First-principles data

Within transition-state theory on rev-vdW-DF2//r2SCAN+rVV10, the reaction Hf(NMe2)4 → Hf(NMe2)3* + NMe2* (Hf(NMe2)4 = tetrakis(dimethylamido)hafnium) at a full inhibitor layer of butanethiol (bound by BuSH → C4H9S* + ½ H2; 6.1 per nm²), less one molecule per cell, on W(110) (clean surface) (1.48 nm² surface unit cell, gas-phase pressure of 10 Pa) (remark: not checked against measurements; from a constrained structure, not a true saddle; the final products' energy is unknown; the reference layer relaxed to a lower form; with estimated vibrations) is found to have a log10 of the net rate per site in s⁻¹, ignoring competing reactions (150 °C) of -68.2, a log10 of the net rate per site in s⁻¹, ignoring competing reactions (250 °C) of -56.5 and a log10 of the net rate per site in s⁻¹, ignoring competing reactions (350 °C) of -48.6.
Within transition-state theory on r2SCAN+rVV10, Mo(CO)6 adsorbed on a full inhibitor layer of (dimethylamino)dimethyl(octyl)silane (bound by SiMe2(nOct)(NMe2) → SiC12H28N* + ½ H2; 1.1 per nm²), less one molecule per cell, on bare TiN(100) (1.78 nm² cell) (remark: not checked against measurements; its electronic state is in doubt; with estimated vibrations) is found to have a Arrhenius activation energy of molecular desorption (250 °C) of 1.83 eV, a log10 of the prefactor of molecular desorption in s⁻¹ (250 °C) of 18.9, a log10 of the rate constant of molecular desorption in s⁻¹ (150 °C) of -2.9, a log10 of the rate constant of molecular desorption in s⁻¹ (250 °C) of 1.3 and a log10 of the rate constant of molecular desorption in s⁻¹ (350 °C) of 4.1.
The reaction Co(iPr-amd)2 → C16H33CoN4* + H* (by C-H scission; Co(iPr-amd)2 = bis(N,N'-diisopropylacetamidinato)cobalt) on Ru(0001) (clean surface) (surface cell area 1.57 nm²) was studied in r2SCAN+rVV10, where its C-H distance at the transition state (a bond that the reaction breaks) equals 1.51 Å, its lower bound on the transition state's imaginary frequency equals 1008 cm-1 and its zero-point correction to the transition-state energy (relative to the separated reactants) equals -0.27 eV.
The reaction HfCp(NMe2)3 → Hf(C5H5)(NMe2)2* + NMe2* (opening one of the surface's Si-O bonds; HfCp(NMe2)3 = (cyclopentadienyl)tris(dimethylamido)hafnium) on α-cristobalite SiO2(101) surface with 4.9 Si-H groups per nm² (surface cell area 1.63 nm²) was studied in r2SCAN+rVV10, where its Hf-O distance at the transition state (a bond that the reaction forms) equals 2.21 Å, its N-Si distance at the transition state (a bond that the reaction forms) equals 1.90 Å, its Hf-N distance at the transition state (a bond that the reaction breaks) equals 2.34 Å, its O-Si distance at the transition state (a bond that the reaction breaks) equals 2.57 Å and its lower bound on the transition state's imaginary frequency equals 132 cm-1.
HfCl4 adsorbed on a full inhibitor layer of aniline (bound by aniline → C6H6N* + H*; 1.7 per nm²) on bare amorphous HfO2 (1.19 nm² cell, gas at 10 Pa) was studied in transition-state theory on r2SCAN+rVV10 (remark: not checked against measurements; one patch of a glass that a learned potential made; with estimated vibrations), where its log10 of the equilibrium fractional coverage by the intact molecule, ignoring reactions (250 °C) equals 0.0.
The reaction Ru(tmm)(CO)3 → Ru(tmm)(CO)2* + CO* (Ru(tmm)(CO)3 = tricarbonyl(trimethylenemethane)ruthenium) on bare Cu(111) (0.88 nm² cell) was studied in r2SCAN+rVV10 (remark: this method missed its lab check on barriers; a lower, reacted state exists; an approximate top, which may be no true saddle), where its activation barrier (from the adsorbed state) equals 0.12 eV.
Within HSE06-D3(BJ)//r2SCAN+rVV10, the reaction O-H* + InMe3 → O-InMe2* + CH4 (InMe3 = trimethylindium) at a full inhibitor layer of aniline (bound by aniline + OH* → C6H6N* + H2O; 4.5 per nm²), less one molecule per cell, on amorphous Al2O3 with 7.2 OH per nm² (1.11 nm² cell) (remark: not checked against measurements; one patch of a glass that a learned potential made; the slab has a lower form) is found to have a transition-state energy (relative to the separated reactants) of 0.22 eV, an activation barrier (from the adsorbed state) of 1.37 eV, a shift of the transition-state energy by the inhibitor (inhibited less uninhibited surface, each at its best site) of 1.05 eV, a reaction energy (from the separated reactants to the adsorbed products) of -1.26 eV and a reaction energy (from the separated reactants to the separated products) of -1.59 eV.